CaMnAu2 (space group Fm-3m)
functional: r²SCAN+SOC
magnetization M: 1.1 μ_B/atom

MnAu2Ga (space group Fm-3m), on the lattice of MnRh2Ga
functional: HSE06
magnetization M: 1.1 μ_B/atom

MnAsS4 (space group C2/m), spins parallel
functional: OFR2
magnetization M: 0.4 μ_B/atom

Cs2NaVI6 (space group P-3m1), +4.5% shear strain between [1-100] and [0001]
functional: HSE06
magnetization M: 0.2 μ_B/atom